HSE06 gives Ga₂MoTa₂V in #115 (at the lattice parameters of Hf₂VMoGa₂) a lowest optical phonon frequency at Γ (imaginary shown as negative) of 40.96 1/cm.

PET-OMAD-S+D3(BJ) (machine-learned potential) predicts that Hf3S3Se2Te in R3 has a lowest optical phonon frequency at Γ (imaginary shown as negative) of 64.75 1/cm.

r2SCAN predicts that Sb<sub>2</sub>B<sub>3</sub>P<sub>4</sub>As in #160 (constrained to the Al<sub>2</sub>B<sub>3</sub>P<sub>4</sub>As lattice) has a lowest optical phonon frequency at Γ (imaginary shown as negative) of -74.78 1/cm.

r2SCAN gives Mg<sub>2</sub>Sr in #227 a lowest optical phonon frequency at Γ (imaginary shown as negative) of 106.1 1/cm.

r2SCAN+D3(BJ) gives AsOF in P21 a lowest optical phonon frequency at Γ (imaginary shown as negative) of 77.17 1/cm.

r2SCAN predicts that ScPt<sub>2</sub>Pb in #225 has a lowest optical phonon frequency at Γ (imaginary shown as negative) of 45.54 1/cm.

rVV10 predicts that AsTe<sub>2</sub> in #12 has a lowest optical phonon frequency at Γ (imaginary shown as negative) of -59.24 1/cm.

PBEsol gives Ti<sub>3</sub>CuAl<sub>2</sub> in #156 a lowest optical phonon frequency at Γ (imaginary shown as negative) of 75.95 1/cm.